Calculated properties

We ran DFT (PBE) on the (11-20) facet of ZrTaCN (space group R3m, rhombohedral) (4.8 Å film) and found that its work function is 3.65 eV.

We ran DFT (PBE) on the (100) facet of t-hafnium oxide (5.4 Å film) and found that its ionization energy is 4.85 eV.

We ran MACE-MPA-0 (machine-learned potential) on NiCuAl3 (space group P3m1, trigonal) and found that its formation energy is -0.42 eV per atom.

When a neutral Li self-interstitial in LiC (space group Immm, orthorhombic) (32-atom cell, Li-rich) is calculated with PW91, the formation energy is 0.54 eV.

We ran DFT (r2SCAN) on S substituting for C (site 1 of 3) in Ti6C5N (space group C2/m) (1 in 15) and found that its density of states within about 0.4 eV of the Fermi level is 0.227 states/eV per atom.

When Ga2PN (space group P-4m2, tetragonal) is calculated with DFT-LDA, the energy of mixing from GaP and GaN in the F-43m structure is 247.4 meV/atom.

When GaAlS3 (space group Cm) is calculated with HSE06@PBE, the computed band gap is 2.22 eV.

When the (100) facet of WGeSi (space group I4mm, tetragonal) (8.2 Å film) is calculated with PET-MAD-S 1.6 (machine-learned potential), the surface energy is 2.46 J/m².

When a Ge substitutional on C in 2H-silicon carbide (1 in 18) is calculated with DFT (r2SCAN), the lattice constant a is 3.120 Å, the lattice constant c is 5.129 Å, the mean distance from the doped site to its 4 nearest neighbours is 2.177 Å and the change in volume per atom is 4.638 %.

We ran PBE+D3(BJ) on a vanadium substitutional on Ti in ordered Zr0.5Ti0.5Te2 (space group P2/m, monoclinic) (1 in 4) and found that its lattice constant a is 6.453 Å, its lattice constant b is 3.780 Å, its lattice constant c is 6.548 Å, its mean distance from the doped site to its 6 nearest neighbours is 2.760 Å and its change in volume per atom is -0.596 %.

We ran DFT-LDA on ordered W0.25Mo0.75N (space group P3m1, trigonal) and found that its density of states within about 0.4 eV of the Fermi level is 0.386 states/eV per atom.

When a neutral Cd monovacancy (site 5 of 6) in Cd6SSe5 (space group P3m1, trigonal) (36-atom cell, from the pure elements) is calculated with DFT (PBE), the formation energy is 3.49 eV.

We ran PET-MAD-S 1.6 (machine-learned potential) on a two-dimensional crystal of ordered GeS0.25Se0.75 (space group Pmc2_1, orthorhombic) (1 layer) (remark: doubtful: it includes the strain energy of another functional's geometry) and found that its formation energy is -0.14 eV per atom.

When the (010) facet of TiPdSi2 (space group Pmc2_1, orthorhombic) (14.3 Å film) is calculated with DFT (PBEsol), the surface energy is 1.58 J/m².

We ran LAK on a neutral Nb self-interstitial in LiAgTaNbO6 (space group C2, monoclinic) (30-atom cell) and found that its computed widest gap near the Fermi level is 1.270 eV and its computed gap between filled and empty levels is 0.604 eV.

We ran DFT-LDA on the (100) facet of TaNbCN (space group Pmm2, orthorhombic) (7.8 Å film) (remark: doubtful: it includes the strain energy of another functional's geometry) and found that its surface energy is 3.19 J/m².